First-principles data

formula & symmetry & system & method & remark & result \\
\hline
trigonal In2AlP3 & P-3m1, No. 164 & -3% biaxial strain in (0001), no Poisson relaxation & HSE06 & - & DOS near EF (about ±0.2 eV) 0.355 states/eV per atom \\
Fr3HBr2 & P-3m1 & - & PBEsol & - & mean atomic volume 44 Å³ per atom \\
hexagonal BaZnGe & P63/mmc, No. 194 & under biaxial strain of +0.8% in the (0001) plane & PBEsol & without LO-TO splitting & highest-frequency Γ mode without LO–TO splitting 188 cm^-1 \\
tetragonal BaAg2O2 & I41/amd, No. 141 & - & DD-r2SCANH & - & computed band-gap energy 3.6 eV \\
monoclinic Y3Ga5O4 & C2, No. 5 & - & HSE06 & - & computed band-gap energy 0.0 eV \\
trigonal ordered Ga0.625Sc0.375N & P3m1, No. 156 & - & PBEsol & - & total (electronic + ionic) dielectric constant 12 \\
monoclinic CdHgZn2Te2Se2 & P2, No. 3 & - & r2SCAN & - & harmonic mean of the directional hole effective masses 0.166 m0; maximum zone-centre phonon frequency ω_max of the modelled cell 189.2 cm^-1; mixing enthalpy with respect to P-42m CdHgZn2Se4 and P-42m CdHgZn2Te4 17.14 meV per atom \\
InAl2As3 & Imm2 & at 2 GPa & PBEsol0 & - & computed band-gap energy 2.6 eV \\
orthorhombic TaAu & Cmme, No. 67 & - & WC & - & DOS near EF (about ±0.2 eV) 0.745 states/eV per atom; Fermi-surface average of vF 4.759 10⁵ m/s \\
monoclinic TlCdInI2Br4 & C2, No. 5 & - & r2SCAN & - & electron band mass 0.82 m0 \\
monoclinic K2LaBiS4 & P2/m, No. 10 & - & PBEsol+D3(BJ) & - & mean atomic volume 26 Å³ per atom \\
cubic Cs3OI & Pm-3m, No. 221 & - & r2SCAN & without LO-TO splitting & highest-frequency Γ mode without LO–TO splitting 69 cm^-1 \\